Simulation summary

When Al2MgCaSi2N6 in P21, no. 4 is calculated with r²SCAN, the formation energy is -1.47 eV/atom.
When HfNiGe in Pnma is calculated with r2SCAN+rVV10, the formation energy is -0.80 eV/atom.
When GaSiSe in R-3m, no. 166 is calculated with vdW-DF-cx, the formation energy is -0.36 eV/atom.
When Li3B3C20 in Pm-3n, no. 223 is calculated with r²SCAN, the formation energy is 0.19 eV/atom.